At the GGA-PBE level, NbAs (space group I41md) (remark: doubtful: it includes the strain energy of another functional's geometry) shows a ΔE$_f$ of -0.66 eV atom⁻¹.
According to MS2, BiCs$_2$Li (space group Cmcm, no. 63) (remark: doubtful: it includes the strain energy of another functional's geometry) has a ΔE$_f$ of -0.43 eV atom⁻¹.
According to PET-OMat-S (machine-learned potential), a two-dimensional (2D) nanosheet of GeSb$_2$Se$_4$ (remark: doubtful: it includes the strain energy of another functional's geometry) has a ΔE$_f$ of -0.23 eV atom⁻¹.
According to PBE+D3(BJ), a two-dimensional (2D) nanosheet of SnS$_2$ (tin disulfide) has a ΔE$_f$ of -0.48 eV atom⁻¹.
At the PET-OMat-S (machine-learned potential) level, Ag$_2$Th (space group P6/mmm, no. 191) shows a ΔE$_f$ of -0.18 eV atom⁻¹.
According to GGA-PBE, MgSe$_4$Sn$_2$Zn (space group Pm, no. 6) (superlattice, 2/2 stacking) (remark: doubtful: it includes the strain energy of another functional's geometry) has a ΔE$_f$ of -0.56 eV atom⁻¹.
According to DFT-LDA, AsBi$_2$Ga$_4$P (space group Cm, no. 8) (remark: doubtful: it includes the strain energy of another functional's geometry) has a ΔE$_f$ of -0.04 eV atom⁻¹.
According to GGA-PBE, Ge$_2$HfSi$_2$Ti (space group F222, no. 22) (superlattice, 1/1 stacking) has a ΔE$_f$ of -0.44 eV atom⁻¹.
At the RPBE level, CoFeMnNi$_2$ (space group Pm, no. 6) (superlattice, 1/1 stacking) (remark: doubtful: it includes the strain energy of another functional's geometry) shows a ΔE$_f$ of 0.03 eV atom⁻¹.
According to BLYP, CoGeLa$_2$MnSi (space group Pmm2, no. 25) (superlattice, 1/1 stacking) (remark: doubtful: it includes the strain energy of another functional's geometry) has a ΔE$_f$ of -0.37 eV atom⁻¹.
At the rev-vdW-DF2 level, MoS$_2$Se$_2$Ta (space group P3m1, no. 156) (superlattice, 4/4 stacking) shows a ΔE$_f$ of -0.92 eV atom⁻¹.
At the GGA-PBEsol level, ScYInGaN4 (space group R-3m) (2 + 2 superlattice) shows a ΔE$_f$ of -0.91 eV atom⁻¹.
According to GGA-PBE, HfMo$_2$N$_4$Zr (space group P$\bar{6}$m2, no. 187) (superlattice, 2/2 stacking) has a ΔE$_f$ of -0.91 eV atom⁻¹.
At the MACE-MPA-0 (machine-learned potential) level, a two-dimensional (2D) nanosheet of MoTe$_2$ (molybdenum ditelluride) (remark: doubtful: it includes the strain energy of another functional's geometry) shows a ΔE$_f$ of -0.31 eV atom⁻¹.
Experimentally, ZnSe (α, F-43m) has a formation enthalpy of -164.5 kJ/mol (298.15 K, vapour pressure). At the BLYP+D3 level, wurtzite zinc selenide shows a ΔE$_f$ of -0.73 eV atom⁻¹.
According to GGA-PBEsol, ordered Cd$_{0.5}$Hg$_{0.5}$S (space group P3m1, no. 156) has a ΔE$_f$ of -0.43 eV atom⁻¹.